Calculated properties

We ran G0W0 from r2SCAN (with r2SCAN's spin-orbit coupling added) on Sr2WO5 (space group Pnma) and found that its calculated min. direct gap (G0W0, incl. SOC) is 4.08 eV and its calculated minimum direct gap minus fundamental gap from G0W0 with spin-orbit coupling is 0.07 eV. When LaSb5O9 (space group No. 8) is calculated with G0W0 from r2SCAN (with r2SCAN's spin-orbit coupling added), the calculated min. direct gap (G0W0, incl. SOC) is 3.98 eV and the calculated minimum direct gap minus fundamental gap from G0W0 with spin-orbit coupling is 0.41 eV. We ran G0W0 from r2SCAN (with r2SCAN's spin-orbit coupling added) on Ge3TeSe2 (space group No. 156) and found that its calculated min. direct gap (G0W0, incl. SOC) is 0.78 eV and its calculated minimum direct gap minus fundamental gap from G0W0 with spin-orbit coupling is 0.19 eV. We ran G0W0 from r2SCAN (with r2SCAN's spin-orbit coupling added) on AlAsSe3 (space group Cmc21) and found that its calculated min. direct gap (G0W0, incl. SOC) is 2.00 eV and its calculated minimum direct gap minus fundamental gap from G0W0 with spin-orbit coupling is 0.48 eV. We ran G0W0 from r2SCAN (with r2SCAN's spin-orbit coupling added) on SnNb2O6 (space group C2/c) and found that its calculated min. direct gap (G0W0, incl. SOC) is 3.19 eV and its calculated minimum direct gap minus fundamental gap from G0W0 with spin-orbit coupling is 0.13 eV. When ZnC5PO3NH6Cl2 (space group No. 14) is calculated with G0W0 from r2SCAN (with r2SCAN's spin-orbit coupling added), the calculated min. direct gap (G0W0, incl. SOC) is 6.34 eV and the calculated minimum direct gap minus fundamental gap from G0W0 with spin-orbit coupling is 0.06 eV. We ran G0W0 from r2SCAN (with r2SCAN's spin-orbit coupling added) on Y2ScN3 (space group No. 164) and found that its calculated min. direct gap (G0W0, incl. SOC) is 1.68 eV and its calculated minimum direct gap minus fundamental gap from G0W0 with spin-orbit coupling is 0.61 eV. When palladium(II) selenite (space group No. 11) is calculated with G0W0 from r2SCAN (with r2SCAN's spin-orbit coupling added), the calculated min. direct gap (G0W0, incl. SOC) is 2.96 eV and the calculated minimum direct gap minus fundamental gap from G0W0 with spin-orbit coupling is 0.28 eV. When orthorhombic Sr2Si (space group Pnma) is calculated with G0W0 from r2SCAN (with r2SCAN's spin-orbit coupling added), the calculated min. direct gap (G0W0, incl. SOC) is 0.91 eV and the calculated minimum direct gap minus fundamental gap from G0W0 with spin-orbit coupling is 0.00 eV. We ran G0W0 from r2SCAN (with r2SCAN's spin-orbit coupling added) on beta-gallium oxide hydroxide and found that its calculated min. direct gap (G0W0, incl. SOC) is 5.96 eV and its calculated minimum direct gap minus fundamental gap from G0W0 with spin-orbit coupling is 0.00 eV. When In3AsTe3 (space group Cm) is calculated with G0W0 from r2SCAN (with r2SCAN's spin-orbit coupling added), the calculated min. direct gap (G0W0, incl. SOC) is 0.41 eV and the calculated minimum direct gap minus fundamental gap from G0W0 with spin-orbit coupling is 0.00 eV. We ran G0W0 from r2SCAN (with r2SCAN's spin-orbit coupling added) on PtSiSb (space group No. 61) and found that its calculated min. direct gap (G0W0, incl. SOC) is 0.53 eV and its calculated minimum direct gap minus fundamental gap from G0W0 with spin-orbit coupling is 0.18 eV. When Ba2Ag2HfSe5 (space group C2/m) is calculated with G0W0 from r2SCAN (with r2SCAN's spin-orbit coupling added), the calculated min. direct gap (G0W0, incl. SOC) is 1.52 eV and the calculated minimum direct gap minus fundamental gap from G0W0 with spin-orbit coupling is 0.36 eV. When SbAsSe3 (space group No. 62) is calculated with G0W0 from r2SCAN (with r2SCAN's spin-orbit coupling added), the calculated min. direct gap (G0W0, incl. SOC) is 0.98 eV and the calculated minimum direct gap minus fundamental gap from G0W0 with spin-orbit coupling is 0.05 eV. We ran G0W0 from r2SCAN (with r2SCAN's spin-orbit coupling added) on ordered Sr0.5Ca0.5O2 (space group No. 12) and found that its calculated min. direct gap (G0W0, incl. SOC) is 6.26 eV and its calculated minimum direct gap minus fundamental gap from G0W0 with spin-orbit coupling is 0.00 eV. We ran G0W0 from r2SCAN (with r2SCAN's spin-orbit coupling added) on BiSb3S6 (space group No. 11) and found that its calculated min. direct gap (G0W0, incl. SOC) is 1.65 eV and its calculated minimum direct gap minus fundamental gap from G0W0 with spin-orbit coupling is 0.00 eV. When ordered CdTe0.8Se0.2 (space group No. 160) is calculated with G0W0 from r2SCAN (with r2SCAN's spin-orbit coupling added), the calculated min. direct gap (G0W0, incl. SOC) is 1.19 eV and the calculated minimum direct gap minus fundamental gap from G0W0 with spin-orbit coupling is 0.00 eV. When RbZnScTe3 (space group No. 63) is calculated with G0W0 from r2SCAN (with r2SCAN's spin-orbit coupling added), the calculated min. direct gap (G0W0, incl. SOC) is 2.05 eV and the calculated minimum direct gap minus fundamental gap from G0W0 with spin-orbit coupling is 0.00 eV.